formula; system; method; remark; ¹⁷O quadrupolar coupling constant C_Q [MHz]
In-Zn-O in the amorphous phase (In:Zn at. ratio 5:1); "O atom (bonded to 2 In and 1 Zn; 3.59 Å from the defect) at an O vacancy holding two H (charge +2; as one H on metal and a hydroxyl; the missing O was bonded to 3 In; nearest metals In at 2.0 Å, In at 2.3 Å, In at 2.7 Å, Zn at 2.8 Å and In at 3.5 Å)"; LAK on r2SCAN geometries; "such values missed their lab check; a learned potential made the glass"; 3.41
amorphous In-Ga-Zn oxide (In:Ga:Zn = 5:1:3); "O atom (bonded to 1 In, 1 Ga and 2 Zn; 2.81 Å from the defect) at an O vacancy with one H 2.5 Å away (charge -1; as H on metal; the missing O was bonded to 2 In, 1 Ga and 1 Zn; the metals nearest to the vacant site are In at 1.8 Å, In at 1.9 Å, In at 2.7 Å, In at 3.3 Å and Ga at 3.6 Å)"; LAK on r2SCAN geometries; "such values missed their lab check; a learned potential made the glass; it may ionize in a larger cell; metals trap two of the electrons, and in HSE06 such forms are almost never as stable as charge +1; the sign means little, as η is near 1"; -2.12